Calculated properties

PET-OMat-S (machine-learned potential) predicts that the point defect B_Se (site 3 of 3) in HfSe₃ (space group P2₁/m, no. 11) (substitution level 1/24) (remark: doubtful: it includes the strain energy of another functional's geometry) has an energy of substitution of 4.1 eV.
r2SCAN+D3(BJ) predicts that N substituting for O (site 4 of 4) in C2HO2 (space group P21/m) (1 in 16) has an energy of substitution of 3.8 eV.
PET-OMAD-S (machine-learned potential) gives the point defect As_Sn (site 2 of 4) in Sn₈GeSi₇ (space group P4̄, no. 81) (substitution level 1/16) an energy of substitution of 0.3 eV.
OFR2 predicts that the point defect Si_In (site 1 of 2) in InSb-IV (space group Cmcm, no. 63) (substitution level 1/12) (remark: doubtful: it includes the strain energy of another functional's geometry) has an energy of substitution of 0.8 eV.